First-principles data

Formula; Case; Method; Remark; Result
amorphous Ga-Zn oxide (Ga:Zn = 5:1); "H atom (neighbours Zn at 1.64 Å (which has 3 O); nearest O at 2.26 and 2.38 Å; H at 2.12 Å) with the most spin in its sphere at an O vacancy holding two H (charge +1; as two H on metals; the missing O was bonded to 2 Ga and 2 Zn; nearest metals Ga at 2.0 Å, Zn at 2.0 Å, Zn at 2.3 Å, Ga at 2.4 Å and Ga at 3.3 Å)"; HSE06 on r2SCAN geometries; "a learned potential made the glass; this form is never the stable one in HSE06"; "isotropic hyperfine coupling a_iso(¹H) 885 MHz; ¹H HFCC (smallest-magnitude principal component) 882 MHz; ¹H hyperfine interaction along the principal axis of second-strongest coupling 886 MHz; ¹H hyperfine interaction along the principal axis of strongest coupling 888 MHz"
amorphous InGaZnO4 of low density (5.53 g/cm³); "H atom (neighbours Ga at 1.62 Å (which has 3 O), In at 2.10 Å (4 O); nearest O at 2.60 and 2.69 Å) at an O vacancy holding one H (charge 0; as H on metal; the missing O was bonded to 2 In and 1 Ga; nearest metals In at 1.9 Å, Ga at 2.0 Å, In at 2.2 Å, Zn at 3.9 Å and Zn at 3.9 Å)"; HSE06 on r2SCAN geometries; "not checked against measurements; a learned potential made the glass; this form is never the stable one in HSE06"; "isotropic hyperfine coupling a_iso(¹H) 82.3 MHz; ¹H HFCC (smallest-magnitude principal component) 76.6 MHz; ¹H hyperfine interaction along the principal axis of second-strongest coupling 79.8 MHz; ¹H hyperfine interaction along the principal axis of strongest coupling 90.5 MHz"
amorphous mixed oxide of indium, gallium and zinc in the atomic proportions 1:2:1; "H atom (neighbours In at 1.79 Å (which has 5 O), Ga at 2.02 Å (5 O), Zn at 2.04 Å (4 O); nearest O at 2.37 and 2.41 Å) at an O vacancy holding one H (charge 0; as H on metal; the missing O was bonded to 1 In and 2 Ga; nearest metals In at 1.5 Å, Ga at 1.8 Å, Zn at 2.3 Å, Ga at 2.8 Å and Zn at 3.7 Å)"; r2SCAN; "not checked against measurements; a learned potential made the glass; this form is never the stable one in HSE06"; "isotropic hyperfine coupling a_iso(¹H) 24.1 MHz; ¹H HFCC (smallest-magnitude principal component) 23.2 MHz; ¹H hyperfine interaction along the principal axis of second-strongest coupling 23.5 MHz; ¹H hyperfine interaction along the principal axis of strongest coupling 25.7 MHz"
am-Ga₂O₃; "H atom (nearest O at 0.996 and 2.70 Å; its O has Ga at 1.91 Å (which has 5 O), Ga at 2.02 Å (6 O), Ga at 2.33 Å (5 O)) at interstitial H (charge 0; as a hydroxyl; nearest metals Ga at 2.1 Å, Ga at 2.5 Å, Ga at 2.6 Å, Ga at 3.0 Å and Ga at 3.0 Å)"; HSE06 on r2SCAN geometries; "not checked against measurements; a learned potential made the glass; it may ionize in a larger cell; this form is never the stable one in HSE06"; "isotropic hyperfine coupling a_iso(¹H) -6 MHz; ¹H HFCC (smallest-magnitude principal component) -27.2 MHz; ¹H hyperfine interaction along the principal axis of second-strongest coupling -30.9 MHz; ¹H hyperfine interaction along the principal axis of strongest coupling 40.2 MHz"
amorphous In-Ga-Zn oxide (In:Ga:Zn = 1:3:2); "H atom (neighbours Zn at 1.77 Å (which has 4 O); nearest O at 2.46 and 2.54 Å) with the most spin in its sphere at interstitial H (charge 0; as H on metal; nearest metals Zn at 1.8 Å, Ga at 2.4 Å, Ga at 2.6 Å, Ga at 3.1 Å and Ga at 3.3 Å)"; LAK on r2SCAN geometries; "a learned potential made the glass; this form is never the stable one in HSE06"; "isotropic hyperfine coupling a_iso(¹H) 1082 MHz; ¹H HFCC (smallest-magnitude principal component) 1079 MHz; ¹H hyperfine interaction along the principal axis of second-strongest coupling 1082 MHz; ¹H hyperfine interaction along the principal axis of strongest coupling 1086 MHz"
amorphous indium zinc oxide with an atomic In:Zn ratio of 1:3; "H atom (neighbours Zn at 1.74 Å (which has 3 O), Zn at 1.85 Å (4 O), In at 2.13 Å (6 O); nearest O at 2.18 and 2.34 Å) with the most spin in its sphere at interstitial H (charge 0; as H on metal; nearest metals Zn at 1.7 Å, Zn at 1.9 Å, In at 2.1 Å, In at 2.7 Å and Zn at 3.1 Å)"; LAK on r2SCAN geometries; "a learned potential made the glass; the structure isn't a minimum in HSE06; this form is never the stable one in HSE06"; "isotropic hyperfine coupling a_iso(¹H) 648 MHz; ¹H HFCC (smallest-magnitude principal component) 644 MHz; ¹H hyperfine interaction along the principal axis of second-strongest coupling 649 MHz; ¹H hyperfine interaction along the principal axis of strongest coupling 651 MHz"
amorphous mixed oxide of indium, gallium and zinc in the atomic proportions 5:1:6; "H atom (neighbours Zn at 1.68 Å (which has 4 O), Zn at 1.99 Å (4 O); nearest O at 2.35 and 2.55 Å) at interstitial H (charge 0; as H on metal; nearest metals Zn at 1.7 Å, Zn at 2.0 Å, Zn at 2.5 Å, In at 2.6 Å and Zn at 3.0 Å)"; HSE06 on r2SCAN geometries; "a learned potential made the glass; the structure isn't a minimum in HSE06; this form is never the stable one in HSE06"; "isotropic hyperfine coupling a_iso(¹H) 744 MHz; ¹H HFCC (smallest-magnitude principal component) 742 MHz; ¹H hyperfine interaction along the principal axis of second-strongest coupling 744 MHz; ¹H hyperfine interaction along the principal axis of strongest coupling 746 MHz"
amorphous indium gallium oxide with an atomic In:Ga ratio of 1:5; "H atom (neighbours Ga at 1.63 Å (which has 3 O), In at 2.19 Å (4 O); nearest O at 2.57 and 2.79 Å) at an O vacancy holding one H (charge 0; as H on metal; the missing O was bonded to 1 In and 2 Ga; nearest metals In at 1.9 Å, Ga at 2.0 Å, Ga at 2.3 Å, Ga at 3.2 Å and Ga at 3.6 Å)"; HSE06 on r2SCAN geometries; "not checked against measurements; a learned potential made the glass; this form is never the stable one in HSE06"; "isotropic hyperfine coupling a_iso(¹H) 168 MHz; ¹H HFCC (smallest-magnitude principal component) 160 MHz; ¹H hyperfine interaction along the principal axis of second-strongest coupling 161 MHz; ¹H hyperfine interaction along the principal axis of strongest coupling 184 MHz"
amorphous gallium zinc oxide with an atomic Ga:Zn ratio of 1:1; "H atom (neighbours Zn at 1.69 Å (which has 3 O), Zn at 1.69 Å (3 O); nearest O at 2.68 and 2.79 Å) at an O vacancy holding one H (charge 0; as H on metal; the missing O was bonded to 2 Ga and 2 Zn; nearest metals Zn at 1.9 Å, Zn at 2.0 Å, Ga at 2.4 Å, Ga at 2.4 Å and Zn at 3.1 Å)"; LAK on r2SCAN geometries; "not checked against measurements; a learned potential made the glass; this form is never the stable one in HSE06"; "isotropic hyperfine coupling a_iso(¹H) 9 MHz; ¹H HFCC (smallest-magnitude principal component) 7.8 MHz; ¹H hyperfine interaction along the principal axis of second-strongest coupling 8.3 MHz; ¹H hyperfine interaction along the principal axis of strongest coupling 10.9 MHz"
amorphous mixed oxide of indium, gallium and zinc in the atomic proportions 3:1:2; "H atom (neighbours In at 1.89 Å (which has 4 O), In at 1.91 Å (5 O); nearest O at 2.33 and 2.35 Å) at an O vacancy holding one H (charge 0; as H on metal; the missing O was bonded to 3 In and 1 Ga; nearest metals Zn at 1.7 Å, Ga at 1.8 Å, In at 2.5 Å, Zn at 2.9 Å and Zn at 3.5 Å)"; r2SCAN; "not checked against measurements; a learned potential made the glass; this form is never the stable one in HSE06"; "isotropic hyperfine coupling a_iso(¹H) 30.7 MHz; ¹H HFCC (smallest-magnitude principal component) 30.1 MHz; ¹H hyperfine interaction along the principal axis of second-strongest coupling 30.2 MHz; ¹H hyperfine interaction along the principal axis of strongest coupling 31.9 MHz"
amorphous gallium zinc oxide with an atomic Ga:Zn ratio of 2:1; "H atom (neighbours Zn at 1.79 Å (which has 4 O), Zn at 1.93 Å (4 O); nearest O at 2.31 and 2.39 Å) with the most spin in its sphere at interstitial H (charge 0; as H on metal; nearest metals Zn at 1.8 Å, Zn at 1.9 Å, Zn at 2.8 Å, Zn at 3.1 Å and Ga at 3.3 Å)"; r2SCAN; "a learned potential made the glass; this form is never the stable one in HSE06"; "isotropic hyperfine coupling a_iso(¹H) 946 MHz; ¹H HFCC (smallest-magnitude principal component) 943 MHz; ¹H hyperfine interaction along the principal axis of second-strongest coupling 946 MHz; ¹H hyperfine interaction along the principal axis of strongest coupling 949 MHz"
amorphous mixed oxide of indium, gallium and zinc in the atomic proportions 2:1:3; "H that isn't a hydroxyl's at an O vacancy holding one H (charge 0; with one electron trapped on metals)"; HSE06 on r2SCAN geometries; "not checked against measurements; a learned potential made the glass; such forms are almost never the stable ones; most sites may ionize in a larger cell"; "isotropic part of the hydrogen-1 hyperfine tensor averaged over 6 sites 56 MHz; lowest ¹H A_iso among 6 sites 12 MHz; isotropic ¹H HFCC (max. of 6 sites) 124 MHz; 1σ width of the distribution of ¹H isotropic hyperfine couplings over 6 sites 45 MHz"
amorphous mixed oxide of indium, gallium and zinc in the atomic proportions 2:1:2; "H atom (neighbours Zn at 1.79 Å (which has 3 O), In at 1.96 Å (4 O), In at 2.42 Å (5 O); nearest O at 2.84 and 2.85 Å) at an O vacancy holding two H (charge +1; as two H on metals; the missing O was bonded to 3 In and 1 Zn; nearest metals In at 2.0 Å, Zn at 2.1 Å, In at 2.3 Å, In at 2.5 Å and Zn at 3.6 Å)"; HSE06 on r2SCAN geometries; "a learned potential made the glass; the structure isn't a minimum in HSE06; this form is never the stable one in HSE06"; "isotropic hyperfine coupling a_iso(¹H) 85.1 MHz; ¹H HFCC (smallest-magnitude principal component) 82.4 MHz; ¹H hyperfine interaction along the principal axis of second-strongest coupling 82.9 MHz; ¹H hyperfine interaction along the principal axis of strongest coupling 89.9 MHz"
amorphous In-Zn oxide (In:Zn = 1:2); "H atom (neighbours Zn at 1.64 Å (which has 3 O), Zn at 1.73 Å (3 O); nearest O at 2.58 and 2.68 Å) at an O vacancy holding one H (charge 0; as H on metal; the missing O was bonded to 1 In and 3 Zn; nearest metals In at 1.9 Å, Zn at 1.9 Å, In at 2.4 Å, In at 2.6 Å and Zn at 3.2 Å)"; LAK on r2SCAN geometries; "not checked against measurements; a learned potential made the glass; it may ionize in a larger cell; this form is never the stable one in HSE06"; "isotropic hyperfine coupling a_iso(¹H) 9 MHz; ¹H HFCC (smallest-magnitude principal component) 8.0 MHz; ¹H hyperfine interaction along the principal axis of second-strongest coupling 8.2 MHz; ¹H hyperfine interaction along the principal axis of strongest coupling 10.7 MHz"
amorphous mixed oxide of indium, gallium and zinc in the atomic proportions 1:3:6; "H atom (neighbours Ga at 1.61 Å (which has 4 O), Zn at 1.81 Å (4 O); nearest O at 2.32 and 2.48 Å) at an O vacancy holding one H (charge 0; as H on metal; the missing O was bonded to 1 Ga and 3 Zn; nearest metals Zn at 1.5 Å, Ga at 2.1 Å, Zn at 2.6 Å, Zn at 3.1 Å and Ga at 3.2 Å)"; LAK on r2SCAN geometries; "not checked against measurements; a learned potential made the glass; this form is never the stable one in HSE06"; "isotropic hyperfine coupling a_iso(¹H) 7.4 MHz; ¹H HFCC (smallest-magnitude principal component) 6.1 MHz; ¹H hyperfine interaction along the principal axis of second-strongest coupling 6.5 MHz; ¹H hyperfine interaction along the principal axis of strongest coupling 9.5 MHz"
amorphous Ga-Zn oxide (Ga:Zn = 1:5); "H atom (neighbours Zn at 1.59 Å (which has 3 O), Zn at 1.72 Å (3 O); nearest O at 2.45 and 2.66 Å) at interstitial H (charge 0; as H on metal; nearest metals Zn at 1.6 Å, Zn at 1.7 Å, Zn at 2.6 Å, Zn at 2.7 Å and Ga at 3.3 Å)"; LAK on r2SCAN geometries; "a learned potential made the glass; the structure isn't a minimum in HSE06; this form is never the stable one in HSE06"; "isotropic hyperfine coupling a_iso(¹H) 308 MHz; ¹H HFCC (smallest-magnitude principal component) 306 MHz; ¹H hyperfine interaction along the principal axis of second-strongest coupling 307 MHz; ¹H hyperfine interaction along the principal axis of strongest coupling 310 MHz"